First-principles data

Within optB86b-vdW, a neutral Se vacancy (next to 3 Mo) in WMoSe4 in P-6m2 (under -1.2% of biaxial strain in the (0001) plane, 24-atom cell, from the pure elements) (remark: doubtful: it includes the strain energy of another functional's geometry) is found to have a defect formation energy of 2.76 eV.